Computed values

Within HSE06 hybrid DFT, an interstitial O2 molecule in amorphous InGaZnO4 of low density (5.24 g/cm³) (at a site beside a void where it rests at charge 0 as a triplet O2 molecule, with O bonded to no metal, and O bonded to no metal, Fermi level at the conduction band minimum, against O2 gas) (remark: a learned potential made the glass; not checked against measurements, and a related check on crystals missed; without dispersion; one site in one model) is found to have an energy required to form the defect in charge state 0 of -0.02 eV.

F on O's site in amorphous In-Ga-Zn oxide (In:Ga:Zn = 2:1:2) (at an O site originally bonded to Ga at 1.90 Å, Zn at 2.05 Å, Zn at 2.05 Å, Zn at 2.05 Å, Fermi level at the conduction band minimum, against ½F2 and ½O2) was studied in DD-PBE0 (remark: a learned potential made the glass; not checked against measurements; one site in one model; includes a lasting rearrangement of the glass), where its energy required to form the defect in charge state -1 equals 0.92 eV.

Within HSE06 hybrid DFT, interstitial F in amorphous In-Zn oxide (In:Zn = 1:2) (at a site where it rests at charge -1 as a fluoride ion, with F bonded to Zn at 1.98 Å, Zn at 2.10 Å, Zn at 2.24 Å, Fermi level at the conduction band minimum, against ½F2) (remark: a learned potential made the glass; not checked against measurements; one site in one model; includes a lasting rearrangement of the glass) is found to have an energy required to form the defect in charge state -1 of -2.55 eV.

Within DD-PBE0, STHs (O-O peroxide defect, q = +2) in a-Ga-Zn-O (Ga/Zn = 2/1) (residing within a few Å of oxygen at the upper edge of the valence band, initially bound to zinc at 1.81, 1.84 and 1.91 Å, EF at the bottom of the conduction band, relative to the film without defects) (remark: a learned potential made the glass; not checked against measurements, and a related check on crystals missed; one site in one model) is found to have an energy required to form the defect in charge state +2 of 5.62 eV.

Within r2SCAN+rVV10//rev-vdW-DF2, P2 adsorbed on Ni/Si-terminated NiSi(111) (remark: the same calculation in rev-vdW-DF2 missed its lab check) is found to have a formation energy (reference species: PH3(g), H2(g)) of -1.87 eV.

interstitial-type H defect near the boundary of non-crystalline HfO2 on non-crystalline In2O3 (on the a-HfO2 side, 5.4 Å from interface 2, bonds: 1 O at charge +1, 2 Hf at charge -1, Fermi level at the valence band maximum of a-In2O3, chemical potential from H2 molecules) was studied in HISS (remark: one site in one model; not checked against measurements), where its formation energy of the +1 charge state equals -3.80 eV, its formation energy of the 0 charge state equals 2.55 eV and its formation energy of the -1 charge state equals 4.16 eV.

amorphous In2O3 containing an F_i defect (site occupied as fluoride at defect charge -1, F shared by two In cations 2.20 and 2.31 Å away, electron chemical potential at the CBM, ½F2 reference state) was studied in DD-PBE0 (remark: a learned potential made the glass; not checked against measurements; one site in one model), where its energy required to form the defect in charge state -1 equals -3.10 eV.

CH3NH(ads) on Ru(0001) was studied in rev-vdW-DF2 (remark: this method missed its lab check), where its E_f [CH4(g)/NH3(g)/H2(g) reference] equals 0.09 eV.

Within r2SCAN+rVV10//rev-vdW-DF2, Cu(cyclo[CCHCHCHCH])(P(CH3)3) adsorbed on Al-terminated θ-CuAl2(001) (remark: the same calculation in rev-vdW-DF2 missed its lab check; some starts fell apart, so it may be short-lived) is found to have an energy of formation from Cu(s), CH4(g), PH3(g) and H2(g) of 6.67 eV.

interstitial F in amorphous Ga-Zn oxide (Ga:Zn = 1:1) (at a site where it rests at charge -1 as a fluoride ion, with F bonded to Zn at 2.03 Å, Zn at 2.05 Å, Fermi level at the conduction band minimum, against ½F2) was studied in DD-PBE0 (remark: a learned potential made the glass; not checked against measurements; one site in one model), where its energy required to form the defect in charge state -1 equals -4.20 eV.

cyclo[CCCHCHCHCH]/CsCl-type RuSi(110) (Ru/Si termination) was studied in optB88-vdW//rev-vdW-DF2 (remark: the same calculation in rev-vdW-DF2 missed its lab check), where its formation energy (reference species: CH4(g), H2(g)) equals 6.91 eV.

RhF adsorbed on Si-terminated MnP-type RhSi(011) (axes b < a < c) was studied in RPBE//rev-vdW-DF2 (remark: the same calculation in rev-vdW-DF2 missed its lab check; a bond is so stretched that an adsorbate may be little more than its pieces), where its formation energy relative to Rh(s), HF(g) and H2(g) equals -0.20 eV.

an O vacancy near the interface of amorphous HfO2 on amorphous InGaZn4O7 (1.0 Å into the amorphous HfO2 from interface 1, at a site bonded to 2 Hf + 1 Zn, Fermi level at the VBM of amorphous InGaZn4O7, against O2 molecules) was studied in r2SCAN meta-GGA (remark: one site in one model; not checked against measurements), where its formation energy of the 0 charge state equals 5.49 eV.

Within r2SCAN meta-GGA, F on O's site in amorphous Ga-Zn oxide (Ga:Zn = 1:5) (at an O site originally bonded to Zn at 1.96 Å, Zn at 2.00 Å, Zn at 2.02 Å, Zn at 2.03 Å, Fermi level at the conduction band minimum, against ½F2 and ½O2) (remark: a learned potential made the glass; not checked against measurements; one site in one model) is found to have an energy required to form the defect in charge state +1 of -0.70 eV.

CHOH(ads) on Ir(211) was studied in optB88-vdW//rev-vdW-DF2 (remark: the same calculation in rev-vdW-DF2 missed its lab check), where its E_f [CH4(g)/H2O(g)/H2(g) reference] equals 0.47 eV.

adsorbed SiF2I on Si-terminated NbSi2(10-12) was studied in optB88-vdW//rev-vdW-DF2 (remark: the same calculation in rev-vdW-DF2 missed its lab check; some starts fell apart, so it may be short-lived), where its formation energy with HF(g), SiH4(g), HI(g) and H2(g) as reference species equals -4.31 eV.